Computed values

At the r2SCAN meta-GGA level, Al1 Ca1 H1 Si1 (P3m1, #156) shows an averaged Ca self-IFC of 58 N/m, an averaged Al self-IFC of 170 N/m, an averaged Si self-IFC of 149 N/m and an averaged H self-IFC of 59 N/m. At the r2SCAN meta-GGA level, Al5 As3 S3 (Pmm2, #25) shows an averaged Al self-IFC of 180 N/m, an averaged As self-IFC of 190 N/m and an averaged S self-IFC of 143 N/m. According to r2SCAN meta-GGA, AgZn2InS4 (I-42m) has an averaged Ag self-IFC of 53 N/m, an averaged Zn self-IFC of 98 N/m, an averaged In self-IFC of 165 N/m and an averaged S self-IFC of 141 N/m. At the r2SCAN+rVV10 level, ordered Ba0.8Ca0.2Te (R-3m, #166) shows an averaged Ba self-IFC of 62 N/m, an averaged Ca self-IFC of 48 N/m and an averaged Te self-IFC of 58 N/m. According to r2SCAN+rVV10, Fe2 Ta1 Te3 (P21/m, #11) has an averaged Fe self-IFC of 137 N/m, an averaged Ta self-IFC of 169 N/m and an averaged Te self-IFC of 126 N/m. According to r2SCAN meta-GGA, Tc5Si3 (I4/mcm) has an averaged Tc self-IFC of 194 N/m and an averaged Si self-IFC of 199 N/m. At the r2SCAN meta-GGA level, potassium hexahydro-closo-hexaborate (Fm-3m, #225) shows an averaged K self-IFC of 27 N/m, an averaged B self-IFC of 436 N/m and an averaged H self-IFC of 143 N/m. At the r2SCAN meta-GGA level, Eu2 Pd1 Si3 (P6/mmm, #191) shows an averaged Eu self-IFC of 83 N/m, an averaged Pd self-IFC of 115 N/m and an averaged Si self-IFC of 140 N/m. According to r2SCAN meta-GGA, Ag1 Ca2 S4 Y1 (P2/m, #10) has an averaged Ag self-IFC of 12 N/m, an averaged Ca self-IFC of 90 N/m, an averaged Y self-IFC of 120 N/m and an averaged S self-IFC of 93 N/m. At the r2SCAN meta-GGA level, Ag1 O6 Ru1 Sr2 (R3, #146) shows an averaged Ag self-IFC of 164 N/m, an averaged Sr self-IFC of 98 N/m, an averaged Ru self-IFC of 432 N/m and an averaged O self-IFC of 138 N/m. According to r2SCAN+U, Li2FeF5 (C2/c) has an averaged Li self-IFC of 55 N/m, an averaged Fe self-IFC of 350 N/m and an averaged F self-IFC of 118 N/m. At the r2SCAN+rVV10 level, iodyl fluoride (P212121, #19) shows an averaged I self-IFC of 559 N/m, an averaged O self-IFC of 213 N/m and an averaged F self-IFC of 123 N/m. At the r2SCAN+rVV10 level, K1 Mg1 Sb1 (P4/nmm, #129) shows an averaged K self-IFC of 27 N/m, an averaged Mg self-IFC of 68 N/m and an averaged Sb self-IFC of 81 N/m. At the r2SCAN+rVV10 level, Ba6 Se5 Te1 (C2/m, #12) shows an averaged Ba self-IFC of 66 N/m, an averaged Te self-IFC of 69 N/m and an averaged Se self-IFC of 56 N/m. According to r2SCAN+rVV10, Pt2 Te3 (R-3m, #166) has an averaged Pt self-IFC of 199 N/m and an averaged Te self-IFC of 135 N/m. At the r2SCAN meta-GGA level, calcium hexaborate (P21/c, #14) shows an averaged Ca self-IFC of 133 N/m, an averaged B self-IFC of 623 N/m and an averaged O self-IFC of 456 N/m. According to r2SCAN+rVV10, ordered Cd0.6Zn0.4Te0.2Se0.8 (Imm2, #44) has an averaged Cd self-IFC of 91 N/m, an averaged Zn self-IFC of 88 N/m, an averaged Te self-IFC of 119 N/m and an averaged Se self-IFC of 124 N/m. At the r2SCAN+U level, F6 Mn2 V1 (P42/mnm, #136) shows an averaged Mn self-IFC of 163 N/m, an averaged V self-IFC of 245 N/m and an averaged F self-IFC of 101 N/m. According to r2SCAN meta-GGA, Cu1 F6 Zn1 (R-3, #148) has an averaged Cu self-IFC of 477 N/m, an averaged Zn self-IFC of 210 N/m and an averaged F self-IFC of 111 N/m. According to r2SCAN meta-GGA, P1 Pd1 Sr1 (P63/mmc, #194) has an averaged Sr self-IFC of 68 N/m, an averaged Pd self-IFC of 105 N/m and an averaged P self-IFC of 110 N/m. At the r2SCAN meta-GGA level, Al1 Ba1 Ga1 O4 (C2, #5) shows an averaged Ba self-IFC of 88 N/m, an averaged Ga self-IFC of 394 N/m, an averaged Al self-IFC of 464 N/m and an averaged O self-IFC of 247 N/m. According to r2SCAN+U, BaFe2O4 (Cmc21) has an averaged Ba self-IFC of 86 N/m, an averaged Fe self-IFC of 351 N/m and an averaged O self-IFC of 194 N/m. According to r2SCAN meta-GGA, thulium nitride (Fm-3m, #225) has an averaged Tm self-IFC of 224 N/m and an averaged N self-IFC of 163 N/m. At the r2SCAN meta-GGA level, Ce1 Fe2 Si2 (I4/mmm, #139) shows an averaged Ce self-IFC of 145 N/m, an averaged Fe self-IFC of 131 N/m and an averaged Si self-IFC of 160 N/m.